Calculations on PbHfO3 (P4mm) with rSCAN yield a total energy with respect to the Pm-3m structure of -24.72 meV atom⁻¹.